At the PET-OMAD-S (machine-learned potential) level, Ca4MgAg (P4/mmm, no. 123) shows an elastic constant C44 of 17.94 GPa and a Poisson's ratio (Voigt–Reuss–Hill average) of 0.273.
According to SevenNet-l3i5 (machine-learned potential), Ba2SrFe2PbO9 (P-3m1, no. 164) has an elastic constant C44 of 54.91 GPa, a frequency of the highest optical mode at Γ in the computed cell of 533.8 cm^-1, a Poisson's ratio (Voigt–Reuss–Hill average) of 0.289, a longitudinal sound speed in the polycrystalline material of 5.410 km/s, a polycrystalline shear wave velocity of 2.947 km/s and a θ_D^el of 407.6 K.
At the MACE-MPA-0 (machine-learned potential) level, Zr3CoAl3Sn2 (P-62m, no. 189) shows an elastic constant C44 of 80.34 GPa, a Poisson's ratio (Voigt–Reuss–Hill average) of 0.278, a longitudinal sound speed in the polycrystalline material of 5.155 km/s, a polycrystalline shear wave velocity of 2.861 km/s and a θ_D^el of 355.9 K.
According to MACE-MPA-0 (machine-learned potential), Ti5MoRu4 (P4/mmm, no. 123) has an elastic constant C44 of 67.68 GPa, a Poisson's ratio (Voigt–Reuss–Hill average) of 0.314, a longitudinal sound speed in the polycrystalline material of 6.289 km/s, a polycrystalline shear wave velocity of 3.278 km/s and a θ_D^el of 444.6 K.
At the EAM (force field) level, Co7Ni2Cu (P3m1, no. 156) shows an elastic constant C44 of 59.31 GPa and a Poisson's ratio (Voigt–Reuss–Hill average) of 0.329.
According to SevenNet-0 (machine-learned potential), FeCo2Pt3Ni2 (P4mm, no. 99) has an elastic constant C44 of 79.29 GPa, a Poisson's ratio (Voigt–Reuss–Hill average) of 0.364, a longitudinal sound speed in the polycrystalline material of 4.331 km/s, a polycrystalline shear wave velocity of 2.000 km/s and a θ_D^el of 286.5 K.
At the SevenNet-l3i5 (machine-learned potential) level, SrCaGe (P4/nmm) shows an elastic constant C44 of 9.05 GPa, a Poisson's ratio (Voigt–Reuss–Hill average) of 0.327, a longitudinal sound speed in the polycrystalline material of 3.712 km/s, a polycrystalline shear wave velocity of 1.881 km/s and a θ_D^el of 197.2 K.
At the PET-OMat-S (machine-learned potential) level, HgBiAs (P3m1) (remark: doubtful: it relaxed to a cell whose proportions differ from the given one's by over 8%) shows an elastic constant C44 of 7.49 GPa, a Poisson's ratio (Voigt–Reuss–Hill average) of 0.339, a longitudinal sound speed in the polycrystalline material of 2.090 km/s, a polycrystalline shear wave velocity of 1.032 km/s and a θ_D^el of 111.5 K.
According to MACE-MPA-0 (machine-learned potential), Sr2La3ScSn2O12 (R3, no. 146) has an elastic constant C44 of 52.80 GPa, a frequency of the highest optical mode at Γ in the computed cell of 639.3 cm^-1, a ΔE_mix vs. R3 SrLa2SnO6 and R3 SrSc2SnO6 of -14.55 meV per atom, a Poisson's ratio (Voigt–Reuss–Hill average) of 0.297, a longitudinal sound speed in the polycrystalline material of 5.576 km/s and a polycrystalline shear wave velocity of 2.996 km/s.
At the PET-MAD-S 1.6 (machine-learned potential) level, Al7P4Sb3 (R3) shows an elastic constant C44 of 33.70 GPa, a Poisson's ratio (Voigt–Reuss–Hill average) of 0.257, a calculated Vickers hardness (empirical relation) of 5.699 GPa, a longitudinal sound speed in the polycrystalline material of 5.867 km/s, a polycrystalline shear wave velocity of 3.355 km/s and a θ_D^el of 384.8 K.
At the PET-MAD-S 1.6 (machine-learned potential) level, LiRhSe2 (P-3m1) shows an elastic constant C44 of 30.01 GPa, a Poisson's ratio (Voigt–Reuss–Hill average) of 0.270, a longitudinal sound speed in the polycrystalline material of 4.203 km/s, a polycrystalline shear wave velocity of 2.358 km/s and a θ_D^el of 299.0 K.
According to Stillinger-Weber (force field), HgZn4S3Te2 (R3m) has an elastic constant C44 of 26.72 GPa, a Poisson's ratio (Voigt–Reuss–Hill average) of 0.332, a longitudinal sound speed in the polycrystalline material of 4.925 km/s, a polycrystalline shear wave velocity of 2.470 km/s and a θ_D^el of 284.4 K.
According to PET-OMat-S (machine-learned potential), Sc5PtAu4 (P4/mmm) has an elastic constant C44 of 44.87 GPa, a Poisson's ratio (Voigt–Reuss–Hill average) of 0.382, a longitudinal sound speed in the polycrystalline material of 3.708 km/s, a polycrystalline shear wave velocity of 1.623 km/s and a θ_D^el of 203.0 K.
At the SevenNet-0 (machine-learned potential) level, BaTiV2O8 (P-3m1, no. 164) shows an elastic constant C44 of 21.29 GPa, a Poisson's ratio (Voigt–Reuss–Hill average) of 0.335, a longitudinal sound speed in the polycrystalline material of 5.104 km/s, a polycrystalline shear wave velocity of 2.543 km/s and a θ_D^el of 334.7 K.
At the MACE-MPA-0 (machine-learned potential) level, MnIr2Co (I-4m2, no. 119) shows an elastic constant C44 of 172.7 GPa, a Poisson's ratio (Voigt–Reuss–Hill average) of 0.259, a longitudinal sound speed in the polycrystalline material of 5.321 km/s, a polycrystalline shear wave velocity of 3.035 km/s and a θ_D^el of 425.9 K.
According to SevenNet-l3i5 (machine-learned potential), IrNiCu4 (P4/mmm, no. 123) has an elastic constant C44 of 84.78 GPa, a Poisson's ratio (Voigt–Reuss–Hill average) of 0.363, a longitudinal sound speed in the polycrystalline material of 4.673 km/s, a polycrystalline shear wave velocity of 2.164 km/s and a θ_D^el of 315.0 K.
According to SevenNet-l3i5 (machine-learned potential), ScTlGeBr6 (P312, no. 149) has an elastic constant C44 of 4.90 GPa, a Poisson's ratio (Voigt–Reuss–Hill average) of 0.339, a longitudinal sound speed in the polycrystalline material of 2.162 km/s, a polycrystalline shear wave velocity of 1.066 km/s and a θ_D^el of 107.5 K.
According to DFT-PBEsol, CsKSiH6 (F-43m, no. 216) has an elastic constant C44 of 9.04 GPa, a Poisson's ratio (Voigt–Reuss–Hill average) of 0.287, a longitudinal sound speed in the polycrystalline material of 3.475 km/s, a polycrystalline shear wave velocity of 1.898 km/s and a θ_D^el of 257.2 K.
At the MACE-MPA-0 (machine-learned potential) level, Ta3WMn2 (P4/mmm, no. 123) shows an elastic constant C44 of 88.55 GPa, a Poisson's ratio (Voigt–Reuss–Hill average) of 0.333, a longitudinal sound speed in the polycrystalline material of 5.278 km/s, a polycrystalline shear wave velocity of 2.644 km/s and a θ_D^el of 355.0 K.
According to PET-OMat-S (machine-learned potential), Sc3Ru2NiSn3 (P-62m) has an elastic constant C44 of 64.76 GPa, a Poisson's ratio (Voigt–Reuss–Hill average) of 0.326, a longitudinal sound speed in the polycrystalline material of 4.831 km/s, a polycrystalline shear wave velocity of 2.453 km/s and a θ_D^el of 309.7 K.
At the PET-OMAD-S+D3(BJ) (machine-learned potential) level, LiAgAl2S4 (I-4, no. 82) shows an elastic constant C44 of 28.07 GPa, a Poisson's ratio (Voigt–Reuss–Hill average) of 0.351, a longitudinal sound speed in the polycrystalline material of 5.308 km/s, a polycrystalline shear wave velocity of 2.543 km/s and a θ_D^el of 317.0 K.
At the PET-OMAD-S (machine-learned potential) level, Pb5SnS3Se3 (P3m1) shows an elastic constant C44 of 44.55 GPa and a Poisson's ratio (Voigt–Reuss–Hill average) of 0.296.
At the DFT-PBEsol level, CsRb2Ag3As2 (R-3m, no. 166) shows an elastic constant C44 of 13.17 GPa, a Poisson's ratio (Voigt–Reuss–Hill average) of 0.294, a longitudinal sound speed in the polycrystalline material of 2.675 km/s, a polycrystalline shear wave velocity of 1.445 km/s and a θ_D^el of 155.2 K.
At the PET-OMAD-S (machine-learned potential) level, Mg5S4Te (I4/m) shows an elastic constant C44 of 42.55 GPa, a frequency of the highest optical mode at Γ in the computed cell of 337.8 cm^-1, a Poisson's ratio (Voigt–Reuss–Hill average) of 0.223, a longitudinal sound speed in the polycrystalline material of 6.149 km/s, a polycrystalline shear wave velocity of 3.672 km/s and a θ_D^el of 452.7 K.
According to DFT-PBEsol, SrRuOsO6 (P312) (remark: doubtful) has an elastic constant C44 of 38.37 GPa, a maximum local spin moment of 0.753 μ_B, a Poisson's ratio (Voigt–Reuss–Hill average) of 0.329, a longitudinal sound speed in the polycrystalline material of 4.857 km/s, a polycrystalline shear wave velocity of 2.453 km/s and a θ_D^el of 342.7 K.
At the r2SCAN+D3(BJ) level, AlSCl (P3m1, no. 156) shows an elastic constant C44 of 5.71 GPa and a Poisson's ratio (Voigt–Reuss–Hill average) of 0.267.
According to EAM (force field), CoPt2Cu (R-3m, no. 166) has an elastic constant C44 of 51.69 GPa, a Poisson's ratio (Voigt–Reuss–Hill average) of 0.374, a longitudinal sound speed in the polycrystalline material of 4.172 km/s, a polycrystalline shear wave velocity of 1.871 km/s and a θ_D^el of 268.2 K.
According to PET-OMat-S+D3(BJ) (machine-learned potential), Sc2In2GaN5 (R3m, no. 160) has an elastic constant C44 of 95.25 GPa and a Poisson's ratio (Voigt–Reuss–Hill average) of 0.265.
At the EAM (force field) level, Zr3Ti2Ag (P4/mmm, no. 123) shows an elastic constant C44 of 57.84 GPa, a Poisson's ratio (Voigt–Reuss–Hill average) of 0.369, a longitudinal sound speed in the polycrystalline material of 4.756 km/s, a polycrystalline shear wave velocity of 2.164 km/s and a θ_D^el of 266.1 K.
At the MACE-MPA-0 (machine-learned potential) level, Mg4Au3Cu (R-3m) shows an elastic constant C44 of 24.72 GPa, a Poisson's ratio (Voigt–Reuss–Hill average) of 0.329, a longitudinal sound speed in the polycrystalline material of 3.497 km/s, a polycrystalline shear wave velocity of 1.764 km/s and a θ_D^el of 227.0 K.
According to PET-OMAD-S (machine-learned potential), In3Al2P4Sb (R3m, no. 160) has an elastic constant C44 of 27.09 GPa, a Poisson's ratio (Voigt–Reuss–Hill average) of 0.292, a calculated Vickers hardness (empirical relation) of 4.600 GPa, a longitudinal sound speed in the polycrystalline material of 4.925 km/s, a polycrystalline shear wave velocity of 2.671 km/s and a θ_D^el of 303.2 K.
According to PET-OMat-S (machine-learned potential), Ti5NbCo4 (P4/mmm, no. 123) has an elastic constant C44 of 62.07 GPa, a Poisson's ratio (Voigt–Reuss–Hill average) of 0.351, a longitudinal sound speed in the polycrystalline material of 5.666 km/s, a polycrystalline shear wave velocity of 2.716 km/s and a θ_D^el of 376.4 K.